DFT (r2SCAN) gives La2Si (No. 62) a Curie point of 394 K, a mean-field transition temperature TMF of 776 K, a Curie–Weiss temperature of 771 K and a magnon bandwidth W of 853 meV.

DFT (r2SCAN) predicts that CoC2N4H2 (No. 58) has a Curie point of 29 K, a spin-wave stiffness of 21 meV Å² and a micromagnetic exchange constant of 0.28 pJ/m.

DFT (r2SCAN) predicts that Na2CaGdF8 (No. 119) has a Curie point of 92 K, a spin-wave stiffness of 82 meV Å² and a micromagnetic exchange constant of 1.2 pJ/m.

DFT (r2SCAN) gives LaY2Pt (No. 62) a Curie point of 48 K, a mean-field transition temperature TMF of 56 K, a Curie–Weiss temperature of 55 K and a magnon bandwidth W of 158 meV.

DFT (r2SCAN) gives V2CuAu (No. 99) a Curie point of 357 K, a mean-field transition temperature TMF of 452 K, a Curie–Weiss temperature of -161 K and a magnon bandwidth W of 189 meV.

DFT (r2SCAN) predicts that La3Fe2Al3 (No. 12) has a Curie point of 334 K, a spin-wave stiffness of 424 meV Å² and a micromagnetic exchange constant of 3.3 pJ/m.

DFT (r2SCAN) predicts that BaAlV2O8 (No. 164) has a Curie point of 79 K, a spin-wave stiffness of 446 meV Å² and a micromagnetic exchange constant of 0.99 pJ/m.

DFT (r2SCAN) predicts that Ag3CrF7 (Cmmm) has a Curie point of 48 K, a mean-field transition temperature TMF of 56 K and a Curie–Weiss temperature of 56 K.

DFT (r2SCAN) predicts that RhPd2Ag (No. 166) has a Curie point of 458 K.

r²SCAN+U gives Pb3EuI8 (R-3m) a Curie point of 3.1 K, a mean-field transition temperature TMF of 6.7 K, a Curie–Weiss temperature of 6.7 K and a magnon bandwidth W of 0.74 meV.

DFT (r2SCAN) predicts that Sc6IrSn2 (No. 189) has a Curie point of 129 K, a mean-field transition temperature TMF of 170 K and a Curie–Weiss temperature of 170 K.

DFT (r2SCAN) predicts that Ba3LaFe2O9 (No. 164) has a Curie point of 289 K, a mean-field transition temperature TMF of 393 K and a Curie–Weiss temperature of 393 K.

DFT (r2SCAN) predicts that Zr3Mn2Au (No. 123) has a Curie point of 990 K, a mean-field transition temperature TMF of 1290 K, a Curie–Weiss temperature of 1290 K, a magnon bandwidth W of 394 meV, a spin-wave stiffness of 759 meV Å² and a micromagnetic exchange constant of 12 pJ/m.

DFT (r2SCAN) gives CaRh2Cu4 (No. 139) a Curie point of 251 K, a spin-wave stiffness of 821 meV Å² and a micromagnetic exchange constant of 3.8 pJ/m.

DFT (r2SCAN) predicts that Sc5Co2PtIn2 (No. 127) has a Curie point of 117 K and a magnon bandwidth W of 334 meV.

DFT (r2SCAN) gives KTl2ReBr8 (No. 10) a Curie point of 191 K, a mean-field transition temperature TMF of 280 K, a Curie–Weiss temperature of 280 K, a spin-wave stiffness of 651 meV Å² and a micromagnetic exchange constant of 1.3 pJ/m.

DFT (r2SCAN) gives CaMnCoP2 (No. 119) a Curie point of 559 K, a spin-wave stiffness of 521 meV Å² and a micromagnetic exchange constant of 4.8 pJ/m.

DFT (r2SCAN) predicts that CoCr2SeS3 (Imm2) has a Curie point of 188 K, a mean-field transition temperature TMF of 264 K, a Curie–Weiss temperature of -141 K, a magnon bandwidth W of 71 meV, a spin-wave stiffness of 256 meV Å² and a micromagnetic exchange constant of 2.4 pJ/m.

DFT (r2SCAN) predicts that Sr3Al2TiO9 (P-3m1) has a Curie point of 156 K.

DFT (r2SCAN) gives Zr5Bi3 (No. 193) a Curie point of 89 K.

DFT (r2SCAN) predicts that Mn2ScInO6 (R3) has a Curie point of 88 K, a mean-field transition temperature TMF of 146 K, a Curie–Weiss temperature of 130 K, a magnon bandwidth W of 44 meV, a spin-wave stiffness of 28 meV Å² and a micromagnetic exchange constant of 0.81 pJ/m.

DFT (r2SCAN) predicts that ZrNbMn2 (No. 123) has a Curie point of 1380 K, a mean-field transition temperature TMF of 1730 K, a Curie–Weiss temperature of 1730 K and a magnon bandwidth W of 732 meV.

r²SCAN+U predicts that EuB2H6 (No. 12) has a Curie point of 4.2 K, a mean-field transition temperature TMF of 5.5 K, a Curie–Weiss temperature of 5.5 K, a magnon bandwidth W of 0.68 meV, a spin-wave stiffness of 1.4 meV Å² and a micromagnetic exchange constant of 0.05 pJ/m.

DFT (r2SCAN) gives Sr2InIrO6 (No. 225) a Curie point of 105 K.

DFT (r2SCAN) predicts that Ti2Se3 (No. 148) has a Curie point of 73 K.

DFT (r2SCAN) predicts that Ba4MnTa3O12 (No. 229) has a Curie point of 204 K, a mean-field transition temperature TMF of 237 K, a Curie–Weiss temperature of 237 K, a spin-wave stiffness of 399 meV Å² and a micromagnetic exchange constant of 2.3 pJ/m.

DFT (r2SCAN) gives ScTi6Sn4 (No. 166) a Curie point of 222 K, a mean-field transition temperature TMF of 325 K, a Curie–Weiss temperature of 325 K and a magnon bandwidth W of 294 meV.

DFT (r2SCAN) gives V5MnRu2 (No. 139) a Curie point of 551 K.

DFT (r2SCAN) predicts that NiRh4Cu (No. 123) has a Curie point of 365 K, a spin-wave stiffness of 322 meV Å² and a micromagnetic exchange constant of 4.7 pJ/m.

DFT (r2SCAN) predicts that Mn2AlO6 (No. 162) has a Curie point of 180 K, a mean-field transition temperature TMF of 219 K, a Curie–Weiss temperature of 219 K, a magnon bandwidth W of 75 meV, a spin-wave stiffness of 232 meV Å² and a micromagnetic exchange constant of 5.7 pJ/m.

r²SCAN+U+rVV10 predicts that ScInCrCl6 (C2) has a Curie point of 2.4 K, a mean-field transition temperature TMF of 3.5 K, a magnon bandwidth W of 0.93 meV, a spin-wave stiffness of 2.7 meV Å² and a micromagnetic exchange constant of 0.02 pJ/m.

DFT (r2SCAN) gives Rb3Na2HgF9 (No. 164) a Curie point of 36 K, a mean-field transition temperature TMF of 43 K, a Curie–Weiss temperature of 43 K, a magnon bandwidth W of 14 meV, a spin-wave stiffness of 125 meV Å² and a micromagnetic exchange constant of 0.40 pJ/m.